Simulation summary

compound & case & method & remark & charge transition level above the a-Al2O3 VBM for +1 → 0, at the fixed geometry of the initial charge state [eV] & E_rel (q: +1 → 0, after the vertical transition) [eV] & charge transition level above the a-Al2O3 VBM for 0 → +1, at the fixed geometry of the initial charge state [eV] & E_rel (q: 0 → +1, after the vertical transition) [eV] & ΔQ = (Σ m_i ΔR_i²)^½ between charge states +1 and 0 [amu^½ Å] \\
\hline
near-interfacial V_O in an amorphous Al2O3/SiO2 bilayer, both layers amorphous & z = 2.1 Å into a-Al2O3 (z = 0 at interface 2), bonding neighbors: 3 Al & HSE06 & one site in one model; a metastable level; includes a wider rearrangement of the stack; this method missed its lab check; includes rebonding & 5.46 & 2.97 & -0.03 & 2.52 & 22.8 \\